DFT results

Formula; Case; Functional; Remark; Result
cation-deficient wurtzite Zn0.67Mg0.33O with 4.17% of cation sites vacant to compensate Hf on 4.17% of cation sites; stress-free, one quasi-random Zn28Mg16Hf2O48 cell, uniform polarization reversal through the layered hexagonal structure; r2SCAN+rVV10; -; "transition-state cell volume normalized per cation site 22.81 Å3; saddle-point c/a ratio 1.341; theoretical band gap (at the transition state) 2.23 eV"
Zn/O co-substituted wurtzite Al0.67Sc0.33N (8.33% of cation sites Zn, 8.33% of anion sites O); stress-free, one quasi-random Al28Sc16Zn4N44O4 cell, uniform polarization reversal through the layered hexagonal structure; r2SCAN+rVV10; -; "transition-state cell volume normalized per cation site 22.17 Å3; saddle-point c/a ratio 1.286; theoretical band gap (at the transition state) 2.03 eV"
Hf0.75Zr0.25O2:Ge (Pca2₁, Ge on 3.12% of cation sites); stress-free, one quasi-random Hf23Zr8GeO64 cell, uniform polarization reversal with oxygen crossing the cation planes, through Pbcm; r2SCAN+rVV10; -; "transition-state cell volume normalized per cation site 32.31 Å3; theoretical band gap (at the transition state) 4.22 eV"
polar o-phase Hf0.5Zr0.5O2 (Pca2_1) doped with La on 6.25% of cation sites, with 1.56% of the O sites vacant for charge compensation and a further 1.56% vacant uncompensated; stress-free, one quasi-random Hf15Zr15La2O62 cell, uniform polarization reversal with the polar and spacer layers swapping roles; r2SCAN+rVV10; -; "transition-state cell volume normalized per cation site 34.16 Å3; theoretical band gap (at the transition state) 1.03 eV"
(Zn, Si)-codoped w-Al0.67Sc0.33N with Zn on 4.17% and Si on 4.17% of cation sites; stress-free, one quasi-random Al28Sc16Si2Zn2N48 cell, uniform polarization reversal through the layered hexagonal structure; r2SCAN+rVV10; -; "transition-state cell volume normalized per cation site 21.98 Å3; saddle-point c/a ratio 1.283; theoretical band gap (at the transition state) 2.09 eV"
zinc blende BeO; stress-free; r2SCAN+rVV10; -; volume/cation 13.62 Å3
Zn0.67Mg0.33O with 4.17% cation-site Ca doping in the layered-hexagonal (h-BN-type) phase, layers held planar; stress-free, one quasi-random Zn30Mg16Ca2O48 cell; r2SCAN+rVV10; -; "volume/cation 22.58 Å3; unit-cell c/a ratio 1.257"
polar orthorhombic (Pca21) HfO2 with Y on 6.25% of the cation sites and Ta on 6.25% of the cation sites; (001) film at +2% biaxial strain, one quasi-random Hf28Y2Ta2O64 cell, uniform polarization reversal with oxygen crossing the cation planes, through Pbcm; r2SCAN+rVV10; -; "transition-state cell volume normalized per cation site 33.09 Å3; theoretical band gap (at the transition state) 3.93 eV"
(Sr, Zr)-codoped w-GaN with Sr on 25% and Zr on 25% of cation sites; stress-free, one quasi-random Ga24Sr12Zr12N48 cell, lowest unconstrained path found for polarization reversal in 48 formula units; r2SCAN+rVV10; -; "transition-state cell volume normalized per cation site 28.93 Å3; saddle-point c/a ratio 1.550; theoretical band gap (at the transition state) 1.51 eV"
(Sr, Si)-codoped w-GaN with Sr on 4.17% and Si on 4.17% of cation sites; stress-free, one quasi-random Ga44Sr2Si2N48 cell, uniform polarization reversal through the layered hexagonal structure; r2SCAN+rVV10; -; "transition-state cell volume normalized per cation site 22.59 Å3; saddle-point c/a ratio 1.409; theoretical band gap (at the transition state) 1.75 eV"
nitrogen-doped polar orthorhombic ZrO2 (space group Pca2_1), N on 3.12% of anion sites, compensating V_O on 1.56% of O sites; clamped to the polar phase's (001) plane at +2% biaxial strain, in its own lowest orientation, Zr32O61N2 cell; r2SCAN+rVV10; -; "volume/cation 34.73 Å3; mean in-plane stress (tensile positive) 5.7 GPa"
P42/nmc-phase HfO2 whose cation sites are 3.12% La and whose anion sites are 1.56% H; stress-free, one quasi-random Hf31LaO63H cell; r2SCAN+rVV10; -; volume/cation 33.40 Å3
rock salt GaN with Mg on 16.7% of the cation sites and Ta on 8.33% of the cation sites; stress-free, one quasi-random Ga36Mg8Ta4N48 cell; r2SCAN+rVV10; -; volume/cation 19.30 Å3
(Be, Zr)-codoped w-AlN with Be on 12.5% and Zr on 12.5% of cation sites; stress-free, one quasi-random Al36Be6Zr6N48 cell, uniform polarization reversal through the layered hexagonal structure; r2SCAN+rVV10; -; "transition-state cell volume normalized per cation site 20.34 Å3; saddle-point c/a ratio 1.297; theoretical band gap (at the transition state) 1.46 eV"
Ca-doped polar orthorhombic HfO2 (Pca2₁) with Ca on 6.25% of cation sites and charge-compensating vacancies on 3.12% of O sites; (001) film at -2% biaxial strain, one quasi-random Hf30Ca2O62 cell, uniform polarization reversal with oxygen crossing the cation planes, through Pbcm; r2SCAN+rVV10; -; "transition-state cell volume normalized per cation site 32.39 Å3; theoretical band gap (at the transition state) 3.65 eV"
zinc blende GaN with Zn on 37.5% of the cation sites and Mo on 12.5% of the cation sites; stress-free, one quasi-random Ga24Zn18Mo6N48 cell; r2SCAN+rVV10; -; volume/cation 23.69 Å3
HfO2:Sn (Pca2₁, Sn on 6.25% of cation sites); (111) film at -2% biaxial strain, one quasi-random Hf30Sn2O64 cell, lowest unconstrained path found for polarization reversal in 32 formula units; r2SCAN+rVV10; -; "transition-state cell volume normalized per cation site 32.58 Å3; theoretical band gap (at the transition state) 4.60 eV"
Sc-doped polar orthorhombic Hf0.25Zr0.75O2 (Pca2₁) with Sc on 6.25% of cation sites and charge-compensating vacancies on 1.56% of O sites; stress-free, one quasi-random Zr23Hf7Sc2O63 cell, uniform polarization reversal with the polar and spacer layers swapping roles; r2SCAN+rVV10; -; "transition-state cell volume normalized per cation site 33.71 Å3; theoretical band gap (at the transition state) 4.33 eV"
ZrO2:Sn (Pca2₁, Sn on 6.25% of cation sites); (111) film at 0% biaxial strain, one quasi-random Zr30Sn2O64 cell, uniform polarization reversal with oxygen crossing the cation planes, through Pbcm; r2SCAN+rVV10; -; "transition-state cell volume normalized per cation site 33.29 Å3; theoretical band gap (at the transition state) 4.33 eV"
zb-Al0.67Sc0.33N supercell whose cation sublattice is 4.17% hafnium and whose anion sublattice is 4.17% carbon; stress-free, one quasi-random Al30Sc16Hf2C2N46 cell; r2SCAN+rVV10; -; volume/cation 23.76 Å3
layered hexagonal (held flat) ZnS with Mg on 16.7% of the cation sites; stress-free, one quasi-random Zn40Mg8S48 cell; r2SCAN+rVV10; -; "volume/cation 39.40 Å3; unit-cell c/a ratio 1.425"
polar orthorhombic (Pca21) ZrO2 with Ce on 6.25% of the cation sites; (111) film at +1% biaxial strain, one quasi-random Zr30Ce2O64 cell, uniform polarization reversal with the polar and spacer layers swapping roles; r2SCAN+rVV10; -; "transition-state cell volume normalized per cation site 34.68 Å3; theoretical band gap (at the transition state) 2.56 eV"
La-doped polar orthorhombic HfO2 (Pca2₁) with La on 6.25% of cation sites and charge-compensating vacancies on 1.56% of O sites; (001) film at +1% biaxial strain, one quasi-random Hf30La2O63 cell, uniform polarization reversal with oxygen crossing the cation planes, through Pbcm; r2SCAN+rVV10; -; "transition-state cell volume normalized per cation site 33.46 Å3; theoretical band gap (at the transition state) 3.87 eV"
polar orthorhombic (Pca21) Hf0.5Zr0.5O2 with Lu on 6.25% of the cation sites and compensating vacancies on 1.56% of the O sites; (001) film at +2% biaxial strain, one quasi-random Hf15Zr15Lu2O63 cell, uniform polarization reversal with oxygen crossing the cation planes, through Pbcm; r2SCAN+rVV10; -; "transition-state cell volume normalized per cation site 33.58 Å3; theoretical band gap (at the transition state) 3.49 eV"
Hf0.5Zr0.5O2:Ti (Pca2₁, Ti on 12.5% of cation sites); (001) film at 0% biaxial strain, one quasi-random Hf14Zr14Ti4O64 cell, uniform polarization reversal through the tetragonal structure; r2SCAN+rVV10; the tetragonal structure is distorted; "transition-state cell volume normalized per cation site 33.08 Å3; theoretical band gap (at the transition state) 3.48 eV"
Sr,Ta co-doped antipolar orthorhombic Pbca HfO2 with 6.25% Sr and 12.5% Ta on the cation sites; stress-free, one quasi-random Hf26Ta4Sr2O64 cell; r2SCAN+rVV10; -; volume/cation 33.22 Å3
Ga/La co-doped rocksalt AlN with 4.17% Ga and 4.17% La on the cation sites; stress-free, one quasi-random Al44Ga2La2N48 cell; r2SCAN+rVV10; -; volume/cation 17.55 Å3
layered hexagonal AlN co-doped with 8.33 cat% Mg and 8.33 cat% Hf, held flat; clamped to the wurtzite phase's (0001) plane at +2% biaxial strain, one quasi-random Al40Mg4Hf4N48 cell; r2SCAN+rVV10; -; "volume/cation 19.79 Å3; unit-cell c/a ratio 1.351; mean in-plane stress (tensile positive) -16.7 GPa"
Gd-doped polar orthorhombic HfO2 (Pca2₁) with Gd on 6.25% of cation sites and charge-compensating vacancies on 1.56% of O sites; (001) film at 0% biaxial strain, one quasi-random Hf30Gd2O63 cell, uniform polarization reversal with the polar and spacer layers swapping roles; r2SCAN+rVV10; 4f levels left out; "transition-state cell volume normalized per cation site 33.89 Å3; theoretical band gap (at the transition state) 3.79 eV"
ZrO2 (Pca2₁); (101) film at 0% biaxial strain, lowest unconstrained path found for polarization reversal in 32 formula units; r2SCAN+rVV10; -; "transition-state cell volume normalized per cation site 33.90 Å3; theoretical band gap (at the transition state) 4.72 eV"
Sr-doped polar orthorhombic HfO2 (Pca2₁) with Sr on 6.25% of cation sites and charge-compensating vacancies on 3.12% of O sites; (001) film at -2% biaxial strain, one quasi-random Hf30Sr2O62 cell, uniform polarization reversal through the tetragonal structure; r2SCAN+rVV10; the tetragonal structure is distorted; "transition-state cell volume normalized per cation site 32.78 Å3; theoretical band gap (at the transition state) 4.16 eV"
antipolar Pbca-Hf0.5Zr0.5O2 with 6.25% of the host cations replaced by tin; clamped to the polar phase's (111) plane at -2% biaxial strain, in its own lowest orientation, one quasi-random Hf15Zr15Sn2O64 cell; r2SCAN+rVV10; -; "volume/cation 32.56 Å3; mean in-plane stress (tensile positive) -7.6 GPa"